DFT results

## orthorhombic Ag3 Ge3 Sc2 in Amm2, orthorhombic
r²SCAN results
volume: 18.2 Å³ per atom